Simulation summary

When one impact of a neutral 15 eV Ar atom on reconstructed amorphous Al2O3 with F (incident along the normal, aimed at a point 0.1 Å from the middle of the widest gap between the top atoms, on a line that passes 0.39 Å from Al 1.4 Å below the top and 1.55 Å from O 0.9 Å below the top, slab at 0 K) is calculated with r²SCAN molecular dynamics (remark: one trajectory, not a mean; a learned potential made the glass), the maximum depth d_max of Ar below the topmost host atom (negative above it) is 0.00 angstrom, the projectile–Al distance of closest approach is 1.63 angstrom, the projectile–F distance of closest approach is 2.38 angstrom, the projectile–O distance of closest approach is 2.07 angstrom, the largest recoil energy imparted to any one aluminum atom of the target is 3.76 eV and the largest recoil energy imparted to any one oxygen atom of the target is 3.90 eV.